| Formula | Space group | Case | Functional | Remark | Result |
|---|---|---|---|---|---|
| [Ir(OH)$_{3}$(H$_{2}$O)$_{3}$]⁺(aq) | - | octahedral, doublet | ωB97M-V/SMD//B3LYP-D4 with no outer waters | - | highest occupied molecular orbital (HOMO) energy -9.406 eV; energy of the lowest unoccupied molecular orbital (which may be diffuse) -1.426 eV; Gibbs energy of solvation in a continuum solvent -395.5 kJ mol⁻¹; dipole moment about the center of mass 7.42 D |
| monoclinic gallium oxide | - | gallium-site iron ($\mathrm{Fe_{Ga}}$), charge +1, spin 2, on the Ga site with 6 O at a mean 2.00 Å, about C1 symmetry, nucleus: Ga with 4 O at 1.82 to 1.90 Å, 3.32 Å from the atom with the most spin | DD-PBE0 on HSE06 geometries | the ground state is unsure | ⁶⁹Ga quadrupole coupling constant 22.1 MHz; atomic spin population (Voronoi partitioning) 0.005 electrons |
| the aqueous cleavage of the Si-N bond of Si(NHSiH3)2F-NHSiH3 (a cluster model of silicon nitride) by HCl | - | 3 further explicit waters, etchant at 1 mol/L, its parts already together, associative path | LC-ωPBE-D3(BJ)/SMD//B3LYP-D4 | this method missed its lab check; ωB97M-V's Si-N barriers are far below those from measured etch rates | ΔG‡ at 25 °C (maximum rise in G from the reactants or any prior on- or off-path minimum) 93.5 kJ mol⁻¹; log10 of the Eyring rate constant per bond (s⁻¹) at 25 °C and 1 M preassociated etchant -3.6 |
| skutterudite iridium triphosphide | Im$\bar{3}$ | - | optB88-vdW//rev-vdW-DF2 | not checked against measurements | formation enthalpy (from solid Ir and black phosphorus) -0.64 eV/atom |
| the gas-phase dissociative electron attachment e⁻ + CF3CHF → CF3CH⁻ + F | - | parent molecule: 1,2,2,2-tetrafluoroethyl radical | r2SCAN-D4//ωB97X-D3(BJ) | not checked against measurements | thermochemical threshold E$_{th}$(0 K) 3.23 eV |
| C$_{2}$H$_{5}$ adsorbate on Rh(111) | - | - | rev-vdW-DF2 | this method missed its lab check | formation energy w.r.t. CH$_{4}$(g) + H$_{2}$(g) 0.95 eV |
| gaseous GeCl3(OEt) | - | name: trichloro(ethoxy)germane | r2SCAN-D4//ωB97X-D3(BJ) | not checked against measurements | vertical ionisation energy (VIE) 10.39 eV; vertical electron affinity 0.25 eV; adiabatic EA 1.75 eV; E(neutral) − E(anion) at the anion's equilibrium geometry 3.29 eV |
| amorphous In-Ga-Zn oxide (In:Ga:Zn = 4:1:1) | - | In atom (neighbours O at 2.09, 2.14, 2.23, 2.28 and 2.29 Å; H at 2.02 Å; nearest metal Zn at 3.14 Å; 2.02 Å from the defect) at an O vacancy holding one H (charge +1; as H on metal; the missing O was bonded to 3 In and 1 Ga; nearest metals In at 2.2 Å, In at 2.2 Å, In at 2.3 Å, Ga at 2.4 Å and In at 3.1 Å) | r2SCAN meta-GGA | such values missed their lab check, which had only other elements; a learned potential made the glass | quadrupole coupling constant C_Q of ¹¹⁵In 211 MHz; η (EFG) 0.29 |
| amorphous oxide with a metal composition of In:Ga:Zn = 1:4:1 | - | Ga atom (neighbours O at 1.80, 1.87, 1.88 and 2.01 Å; nearest metal Ga at 3.13 Å; 3.59 Å from the defect) at an O vacancy (charge +1; the missing O was bonded to 3 Ga; nearest metals Ga at 1.8 Å, Ga at 2.0 Å, Ga at 2.2 Å, Zn at 2.9 Å and Ga at 2.9 Å) | HSE06 on r2SCAN geometries | a learned potential made the glass; it may ionize in a larger cell; this form is never the stable one in HSE06 | s-projected atomic spin population (PAW sphere) 0.006 electrons; on-site p spin magnetisation within the PAW radius 0.003 electrons; d component of the site-projected spin magnetisation (PAW sphere) 0.000 electrons |
| gaseous AlCl2(Me-amd)⁻ | - | doublet, anion of: dichloro(N,N'-dimethylacetamidinato)aluminium | ωB97X-D3(BJ) | the ion is at best metastable | zero-point vibrational energy 3.613 eV |
| SrTiO$_{3}$ (perovskite, 8 f.u. cell, 3 Sn in place of Ti) | - | one quasi-random cell, stress-free, space group P1 | DFT (PBEsol) | not checked against measurements | theoretical band gap 2.27 eV |
| CH$_{3}$C(CH$_{2}$)NH$_{2}$* dissociation to CH$_{3}$C(CH)NH$_{2}$* + H* at the (0001) surface of cobalt | - | - | RPBE//rev-vdW-DF2 | not checked against measurements | reaction energy for separately adsorbed reactants and products -0.13 eV |